First-principles data

PET-OMat-S (machine-learned potential) gives tetragonal RuSi2V2 (space group P4/mbm, no. 127) a bulk modulus of 184 GPa.
DFT-PBEsol gives rhombohedral AuCo2Sn4 (space group R-3m, no. 166) a bulk modulus of 115 GPa.
DFT-PBEsol gives orthorhombic AgCuNiSn (space group Ama2, no. 40) a bulk modulus of 133 GPa.
DFT-PBEsol predicts that orthorhombic Nb3V5 (space group Cmmm, no. 65) has a bulk modulus of 187 GPa.
DFT-PBEsol gives tetragonal Fe4Ge (space group I4/m, no. 87) a bulk modulus of 201 GPa.
DFT-r2SCAN gives monoclinic Al2N6ScY3 (space group C2/m, no. 12) a bulk modulus of 166 GPa.
SevenNet-0 (machine-learned potential) gives monoclinic Al6AsIn2PSb6 (space group Cm, no. 8) a bulk modulus of 50 GPa.
PET-OMat-S (machine-learned potential) predicts that trigonal Co3MoRu6 (space group P3m1, no. 156) has a bulk modulus of 240 GPa.
SevenNet-l3i5 (machine-learned potential) gives triclinic Ag4Cu4Pt5Ru (space group P1, no. 1) a bulk modulus of 160 GPa.
MACE-MPA-0 (machine-learned potential) gives tetragonal Ag4AlCo2Cu (space group P4mm, no. 99) a bulk modulus of 108 GPa.
DFT-PBEsol predicts that monoclinic RhSnTe (space group P2_1/c, no. 14) has a bulk modulus of 108 GPa.
DFT-PBEsol gives trigonal FeO6OsSr (space group P312, no. 149) (remark: doubtful) a bulk modulus of 108 GPa.
DFT-PBEsol gives monoclinic BiCo2Nb6Sb (space group Pm, no. 6) a bulk modulus of 156 GPa.
MACE-MPA-0 (machine-learned potential) predicts that MgGa2SeSTe2 (space group P1) has a bulk modulus of 32 GPa.
DFT-r2SCAN predicts that CuGa2AsTe2 (space group F222) has a bulk modulus of 59 GPa.
SevenNet-l3i5 (machine-learned potential) gives triclinic F2KO8RbSe2 (space group P1, no. 1) a bulk modulus of 11 GPa.
PET-OMat-S (machine-learned potential) predicts that orthorhombic Cu2InPt3 (space group Cmmm, no. 65) has a bulk modulus of 175 GPa.
DFT-PBEsol predicts that tetragonal Ga8Mg (space group I4/mmm, no. 139) has a bulk modulus of 60 GPa.
MACE-MPA-0 (machine-learned potential) predicts that rhombohedral HgO3Pb (space group R-3, no. 148) has a bulk modulus of 93 GPa.
DFT-PBEsol predicts that Mn2Te3 (space group P63/mcm) has a bulk modulus of 39 GPa.
MACE-MPA-0 (machine-learned potential) predicts that rhombohedral Ag2Cu4Pt (space group R3m, no. 160) has a bulk modulus of 126 GPa.
DFT (LDA) gives Fe2Te (space group P-3m1) a bulk modulus of 68 GPa.
PET-MAD-S 1.6 (machine-learned potential) predicts that tetragonal PdRhY2 (space group I4/mmm, no. 139) has a bulk modulus of 90 GPa.
MACE-MPA-0 (machine-learned potential) predicts that orthorhombic Co2Fe5Mn (space group Cmm2, no. 35) has a bulk modulus of 168 GPa.
PET-OMat-S (machine-learned potential) gives MnFe4PtNi2 (space group Cm) a bulk modulus of 167 GPa.
DFT-PBEsol predicts that LaAlB2O6 (space group R-3) has a bulk modulus of 160 GPa.
DFT-PBEsol gives monoclinic LuO2 (space group C2/m, no. 12) a bulk modulus of 171 GPa.
PET-MAD-S 1.6+D3(BJ) (machine-learned potential) gives CuAg3Zn2Si2S8 (space group C2) a bulk modulus of 69 GPa.
SevenNet-l3i5 (machine-learned potential) predicts that tetragonal BaCo4La2O10Sr (space group I4/mmm, no. 139) has a bulk modulus of 121 GPa.
DFT-PBEsol gives VMoC (space group P3m1) a bulk modulus of 261 GPa.
MACE-MPA-0+D3(BJ) (machine-learned potential) predicts that monoclinic S3SeTe5Y6 (space group Cm, no. 8) has a bulk modulus of 25 GPa.
DFT-HSE06 predicts that Mg3LaAl8 (space group P3m1) has a bulk modulus of 65 GPa.